Simulation summary

IrZn<sub>6</sub> intermetallic (Fm-3m) by PBEsol => volume 14.8 Å³/atom
indium gallium arsenide (InGa<sub>3</sub>As<sub>4</sub>) (Pmm2), (010)-plane biaxial strain: -0.5% by AM05 => energy relative to the unstrained cell 0.504 meV/atom, mean in-plane stress, positive in tension -0.673 GPa
SrNiAuCd intermetallic (R3m), (11-20)-plane biaxial strain: +3% by r2SCAN => lowest optical phonon at the zone centre (negative if imaginary) 65.77 cm⁻¹
SrMgGa<sub>2</sub>Al intermetallic (I-4m2) by PBEsol => phonon-limited resistivity at 300 K 15.8 μΩ cm
barium metatantalate (BaTa<sub>2</sub>O<sub>6</sub>) (Pbam) by PBEsol => mean electron mass 3.12 m_e
MgLaYAl (F-43m) by LAK => energy of formation -0.33 eV/atom
hafnium zirconium titanium oxide (HfZr<sub>2</sub>TiO<sub>8</sub>) (I-42m), (001)-plane biaxial strain: +2% by G0W0+BSE => binding energy of the lowest direct exciton 0.563 eV, energy of the lowest bright exciton 4.850 eV, refractive index at 589 nm with excitons 2.287
strontium indium iodide (SrIn<sub>2</sub>I<sub>4</sub>) (C2/m), (010) plane strained biaxially by -2.4%, remaining dimensions unchanged by rev-vdW-DF2 => energy relative to the unstrained cell 4.356 meV/atom, mean in-plane stress, positive in tension -0.729 GPa
cadmium aluminum selenide (CdAl<sub>2</sub>Se<sub>4</sub>) (Cccm) by HSE06 => energy of formation -0.79 eV/atom
zinc scandium oxide (ZnSc<sub>2</sub>O) (R3m) by r²SCAN+rVV10 => volume 15.2 Å³/atom
barium ruthenium rhodium germanide (Ba<sub>2</sub>RuRhGe<sub>2</sub>) (P-4m2), uniaxially strained by -0.5% along [100] by PBEsol => density of states within about 0.2 eV of the Fermi level 0.597 states/eV per atom, energy relative to the unstrained cell 0.200 meV/atom, uniaxial stress, positive in tension -0.481 GPa
LiYSSe (R3m) by r2SCAN => hole mass (harmonic mean over directions) 0.865 m_e
LaAuS2 (Pnnm) by PBEsol => lowest optical phonon at the zone centre (negative if imaginary) 32.75 cm⁻¹, mean electronic relative permittivity 8.132, long-wavelength refractive index (mean over directions) 2.852
Ba<sub>2</sub>SeS<sub>2</sub> (C2/m) by r2SCAN => energy of formation -1.91 eV/atom
oxygen (O) (P4<sub>2</sub>/mnm), under an applied pressure of 3 GPa by r²SCAN+D3(BJ) (remark: without LO-TO splitting) => top optical phonon 1631 cm-1
Hf2V2CN3 (Cmmm) by HSE06 => volume 10.5 Å³/atom